Calculations on Mg₃BN₃ [P4/mmm] with DFT-LDA (remark: doubtful: the gap is so narrow that the bands may be inverted) yield an electron effective mass of 0.27 m₀.